Computed values

r2SCAN predicts that the point defect Zr_{La} in lanthanum hexaboride (Pm-3m) (sublattice concentration 1/4) (remark: doubtful) has a substitution energy of 3.35 eV.
PBE predicts that the (1 1 0) facet of chalcopyrite copper thiogallate (I-42d) (11.3 Å thick) has an ionization potential of 5.33 eV.
GFN1-xTB (tight binding) gives the point defect N_{C} (site 3 of 5) in C5MoSi4 (P3m1) (sublattice concentration 1/20) a mean density of states in a window of roughly ±0.4 eV centred on EF of 0.310 states/eV per atom.
In experiments on ZnO (P63mc), the Young's modulus is 129 GPa (approximate, value used for microwire). In experiments on ZnO (wurtzite, P63mc), the shear modulus is 45 GPa. PBEsol predicts that zinc-blende ZnO has a polycrystalline shear modulus in the Voigt-Reuss-Hill approximation of 38.81 GPa, an E_VRH of 106.9 GPa, an elastic stiffness coefficient c11 of 169.5 GPa, an elastic stiffness coefficient c12 of 132.7 GPa and an elastic stiffness coefficient c44 of 63.59 GPa.
PET-OMAD-S (machine-learned potential) gives Si substituting for As in CuAu-I ordered InGaAs2 (P-4m2) (1 in 16) a substitution energy of 1.13 eV.
PBEsol gives the point defect P_{Ga}^0 in Ga2InP3 (I-4m2) (30 atoms per supercell, pure elements as reference) a formation energy of 2.62 eV.
SevenNet-l3i5 (machine-learned potential) gives the point defect V_{As}^0 (site 1 of 5) in As5Ga6Sb (P1) (24 atoms per supercell, pure elements as reference) a formation energy of 2.49 eV.
HSE06@PBE gives the (0 1 0) facet of Al2GaIn2P5 (Cm) (7.9 Å thick) an ionization potential of 5.95 eV.
WC gives the (1 1 0) facet of zinc-blende ZnS (F-43m) (3.8 Å thick) (remark: doubtful: it includes the strain energy of another functional's geometry) a specific surface energy of 0.41 J/m^2.
RPBE gives a (110) slab of PtSiV (slab thickness of about 8 Å, surface indexed in the ordered cell) a mean density of states in a window of roughly ±0.2 eV centred on EF of 0.704 states/eV per atom, a spin polarization P close to the Fermi level of 36.52 % and a largest atomic spin magnetic moment of 1.700 μ_B.
HSE06+D3(BJ) predicts that Bi2S3Sb2Se2Te (Pm) (remark: doubtful: it includes the strain energy of another functional's geometry) has a formation energy referenced to the R3m phases of Bi2Sb2S3Te3 and Bi2Sb2S3Se3 of 4.149 meV per atom.
PBEsol predicts that C4HfNbTa2 (Cmmm) (remark: doubtful: it includes the strain energy of another functional's geometry) has a ΔEf of -0.77 eV/atom.
PBEsol gives the point defect C_{N} (site 2 of 8) in GeN4Si2 (Pm) (C doping level: 12.5%) (remark: doubtful) a total spin magnetic moment of the cell of 0.111 μ_B and a largest atomic spin magnetic moment of 0.044 μ_B.
r2SCAN predicts that the point defect S_{N} (site 2 of 4) in Al3N4Y (P3m1) (sublattice concentration 1/16) (remark: doubtful: it includes the strain energy of another functional's geometry) has a substitution energy of 2.56 eV.
r2SCAN gives the point defect V_{O}^0 (next to 2 Ge and 1 Ti) in GeO4Ti (P-421m) (24 atoms per supercell, pure elements as reference) a formation energy of 4.82 eV.
PBEsol predicts that the point defect As_{N} in anti-ReO3 tricopper nitride (sublattice concentration 1/8) has a computed HOMO-LUMO gap of 0.017 eV.
PBEsol gives the point defect Sb_{Ge} in GeSiW (I4mm) (sublattice concentration 1/9) a lattice parameter a of 3.272 angstrom, a c of 8.087 angstrom, a mean dopant-site bond length (CN = 10) of 2.734 angstrom and a per-atom volume change ΔV/V0 of 2.032 %.
PET-OMat-S (machine-learned potential) gives the point defect Na_{Hf} in C3HfNZr3 (R3m) (sublattice concentration 1/4) a substitution energy of 4.92 eV.
rSCAN predicts that Fe4NbTi (P63mc) (remark: doubtful: it includes the strain energy of another functional's geometry) has a ΔEf of 0.03 eV/atom.
PBE predicts that the (110) surface of RuIr (P4/mmm) (9.6 Å film) has a mean density of states in a window of roughly ±0.2 eV centred on EF of 1.327 states/eV per atom.
PBE+D3(BJ) gives GaIn3Se2Te2 (P3m1) a computed HOMO-LUMO gap of 0.168 eV.
PBEsol gives GaInTe4Zn (I-4) (remark: doubtful) a conduction-band effective mass of 0.09 m0.
LDA gives FeCoP2S6 (C2) a magnetic moment of 0.52 μ_B/atom.
PBE gives lithium iron arsenide (P4/nmm) a mean density of states in a window of roughly ±0.4 eV centred on EF of 0.625 states/eV per atom, a spin polarization P close to the Fermi level of -30.91 % and a largest atomic spin magnetic moment of 0.382 μ_B.